{"compound": "NiCu2Zn", "space_group": "P4/mmm", "method": "PBE", "N(E) within ~0.2 eV of EF [states/eV per atom]": 0.293, "average band velocity magnitude at EF [10⁵ m/s]": 6.413, "direction-averaged ωp [eV]": 5.714, "intraband plasma frequency ωp (E ∥ ab) [eV]": 6.311, "free-carrier plasma energy in the c direction [eV]": 4.277, "bulk resistivity × MFP, directional mean [10⁻¹⁶ Ω m²]": 11.82}
{"compound": "PbSi4CGe4", "space_group": "Imm2", "method": "vdW-DF-C09", "N(E) within ~0.2 eV of EF [states/eV per atom]": 0.137}